Mg3Se2Te (space group #9), Sb(Te), 1 in 8; BEEF-vdW; net spin moment of the cell: 1 μB; largest spin moment on one atom: 0.245 μB